* CsI2 in C2/m, +2% biaxial strain in the (100) plane, other dimensions held: r2SCAN+D3(BJ) average electronic part of the relative permittivity 3.849, static refractive index n(0) averaged over directions 1.962
* cubic Sc2IrCu in Fm-3m: SCAN+rVV10 ΔEf -0.83 eV atom⁻¹
* orthorhombic Pd5Hg in Cmmm, keeping the Pd5Zn lattice: r2SCAN meta-GGA (remark: without LO-TO splitting) highest phonon wavenumber at q = 0 (without LO–TO splitting) 232 cm^-1
* tetragonal BaNiZnAl2 in I4mm: DFT (PBEsol) bulk modulus 56 GPa
* tetragonal Co2AuCu in P4/mmm: HSE06 hybrid DFT average volume per atom 13.7 Å³/atom
* monoclinic Sr2Sn4Sb3As in Cm: optB88-vdW (remark: doubtful: the gap is so narrow that the bands may be crossed or inverted) computed band-gap energy 0.11 eV
* tetragonal Sc2VZn in P4/mmm: r2SCAN meta-GGA (remark: not the ground state; doubtful) computed band-gap energy 0.00 eV
* rhombohedral ZnNi in R-3m: MS0 density of states within about 0.2 eV of the Fermi energy 0.665 states/eV per atom
* trigonal NaFeO6I in P312: DFT (PBEsol) elastic tensor component C44 14.84 GPa, highest spin moment of any atom 1.642 μB, Hill-averaged Poisson ratio 0.281, polycrystalline P-wave velocity 4.816 km s⁻¹, S-wave velocity of the polycrystalline material 2.656 km s⁻¹, elastic Debye temperature θD 379.7 K
* Li2BaTiO4 in I-42m, +0.75% uniaxial strain along [001]: DFT (PBEsol) strain energy 0.212 meV per atom, applied uniaxial stress (σ > 0 for tension) 0.686 GPa
* tetragonal CaBeF4 (calcium fluoroberyllate) in I41/a: HSE06 hybrid DFT (remark: doubtful: it includes the strain energy of another functional's geometry) ΔEf -3.75 eV atom⁻¹
* tetragonal ordered Cd0.5Zn0.5S in P-4m2, -0.8% uniaxial deformation along [001]: GLLB-SC computed lowest direct bandgap 2.742 eV
* KInSTe in Cc: sX-LDA computed band-gap energy 2.15 eV
* tetragonal CaMg2H6 in P4/mmm: RPA@r2SCAN ΔEf -0.39 eV atom⁻¹
* orthorhombic Mn2FeCo in Pmm2, at 4 gigapascals: rev-vdW-DF2 density of states within about 0.2 eV of the Fermi energy 1.141 states/eV per atom, mean Fermi speed 2.792 10⁵ m/s
* Ta2Nb2CN in P3m1: PBEsol+DMFT maximum dynamically screened moment of a d shell in the paramagnetic state 0.087 μB, largest instantaneous d-electron local moment 1.690 μB, quasiparticle mass renormalization 1.052
* orthorhombic La2ZnIn in Pmm2: r2SCAN meta-GGA lattice constant a 3.922 angstrom, unit cell dimension b 5.180 angstrom, lattice constant c 5.538 angstrom, crystal density 6.760 g/cc, average nearest-neighbour interatomic distance 3.270 angstrom
* HfZrSnSe6 in P312, -1% biaxial strain in the (0001) plane: B1WC computed band-gap energy 0.71 eV
* tetragonal Y2ZnAlC in P4/mmm: HSE06 hybrid DFT (remark: without LO-TO splitting) highest phonon wavenumber at q = 0 (without LO–TO splitting) 824 cm^-1
* rhombohedral CsCu4P3 in R-3m: HSE03 density of states within about 0.2 eV of the Fermi energy 0.407 states/eV per atom
* hexagonal C6N6O3 in P63/m, at 1 gigapascals: MACE-MPA-0+D3(BJ) (machine-learned potential) (remark: doubtful: it relaxed to a cell whose proportions differ from the given one's by over 8%) average volume per atom 12.7 Å³/atom
* orthorhombic CaIrAu in Imma: r2SCAN meta-GGA average volume per atom 19.3 Å³/atom
* trigonal SrCa2As2 in P-3m1, ε_biax = +1.2% in the (0001) plane: r2SCAN meta-GGA lattice constant a 4.868 angstrom, lattice constant c 7.532 angstrom, crystal density 3.412 g/cc, average nearest-neighbour interatomic distance 3.012 angstrom, distance from calcium to the closest atom in its first coordination shell 2.926 angstrom, first-shell Ca bond distance (max.) 3.053 angstrom
* θ-alumina in C2/m, +0.8% uniaxial deformation along [100]: DD-PBE0 computed band-gap energy 7.97 eV [experiment: unstrained Al2O3 (θ, C2/m): band gap 7.4 eV]
* tetragonal K2CdSnS4 in I-42m, ε_biax = +0.5% in the (110) plane: PET-MAD-S 1.6 (machine-learned potential) average volume per atom 25.7 Å³/atom
* hexagonal NbRuIr in P63/mmc: HSE06 hybrid DFT average volume per atom 15.1 Å³/atom
* tetragonal HfZr3Mo4N4 in I4mm: MACE-MPA-0 (machine-learned potential) lowest q = 0 optical phonon frequency ν_opt (minus sign if imaginary) 112.9 cm^-1
* trigonal Ta2ZrV2N5 in P3m1: PET-OMAD-S (machine-learned potential) elastic tensor component C44 171.1 GPa, Hill-averaged Poisson ratio 0.225, polycrystalline P-wave velocity 7.333 km s⁻¹, S-wave velocity of the polycrystalline material 4.366 km s⁻¹, elastic Debye temperature θD 667.0 K
* trigonal Ti2Sn3C5 in P3m1: GLLB-SC electron effective mass 0.75 mₑ
* trigonal AgGaS2 (silver gallium sulfide) in P3m1: HSE06 hybrid DFT (remark: doubtful: it includes the strain energy of another functional's geometry) ΔEf -0.46 eV atom⁻¹ [experiment: AgGaS2 (I-42d): formation enthalpy -0.7846 eV/atom (298 K, EMF)]
* monoclinic CdAlGeN3 in P21: SevenNet-l3i5 (machine-learned potential) ΔEf -0.49 eV atom⁻¹
* YInSi2O7 in C2: DFT (PBEsol) harmonic average of the effective mass of holes over crystal directions 2.349 mₑ, Voigt–Reuss–Hill shear modulus 58.63 GPa, polycrystalline Young's modulus (Hill) 155.2 GPa, highest zone-center phonon frequency of the computed cell 1054 cm^-1, Hill-averaged Poisson ratio 0.323, polycrystalline P-wave velocity 7.053 km s⁻¹